| crystal | space group | functional | elastic stiffness constant C44 [GPa] | isotropic Poisson ratio (VRH) | vL (polycrystal) [km s⁻¹] | transverse acoustic velocity vT in polycrystalline form [km s⁻¹] | θD^el [K] |
|---|---|---|---|---|---|---|---|
| TiRuCuSn | I4̄m2, No. 119 | PET-OMAD-S (machine-learned potential) | 54.02 | 0.395 | 4.881 | 2.034 | 277.8 |